According to PBEsol ΔSCF on r²SCAN+rVV10 geometries, a surface In atom (bonded to 3 P, and to As of the adsorbate; 0.5 Å below the adsorbate-free surface's top heavy atom) beside intact adsorbed AsH3 on clean InP(110) (coverage 0.68 per nm²) (remark: its lab check passed, but had no case like this; its calibration, in a metal, may not carry over) has an In 3d5/2 binding energy (referenced to the vacuum level of the adsorbate-free surface, calibrated to one measured line) of 449.26 eV.

At the r²SCAN ΔSCF on r²SCAN+rVV10 geometries level, an In atom (bonded to 3 N, and to O of the surface) of intact adsorbed In(NMe2)3 on am-InGaZnO4 with a surface OH concentration of 6.9 per nm² (coverage 0.86 per nm²) (remark: its lab check passed, but had no case like this; one small patch, and a learned potential made the glass; the surface is metastable, as it has a lower form; its calibration, in a metal, may not carry over) shows an In 3d5/2 binding energy (referenced to the vacuum level of the adsorbate-free surface, calibrated to one measured line) of 450.16 eV.

According to HSE06 ΔSCF on r²SCAN+rVV10 geometries, a surface In atom (bonded to 4 O, and to 2 F of the adsorbate; 1.7 Å below the adsorbate-free surface's top heavy atom) beside reacted MoF6 (split into F5MoO (with O from the slab, on In) and F (on In)) on hydroxylated bixbyite In2O3(111), with 3.4 bridging OH per nm² (coverage 0.56 per nm²) (remark: its lab check passed, but had no case like this; its calibration, in a metal, may not carry over; other products may be lower) has an In 3d5/2 binding energy (referenced to the vacuum level of the adsorbate-free surface, calibrated to one measured line) of 448.99 eV.

According to HSE06 ΔSCF on r²SCAN+rVV10 geometries, an In atom (in CH5InN; bonded to N and C, and to 2 O of the surface) of the adsorbed product of the step O-InMe2* + NH3 → O-InMe(NH2)* + CH4 (earlier: InMe3 binds at O-H and loses Me as CH4) on (101) face of alpha-cristobalite SiO2 carrying 4.9 hydroxyls per square nanometre as single silanols (coverage 0.61 per nm²) (remark: its lab check passed, but had no case like this; its calibration, in a metal, may not carry over; the product may have lower forms) has an In 3d5/2 binding energy (referenced to the vacuum level of the adsorbate-free surface, calibrated to one measured line) of 451.20 eV.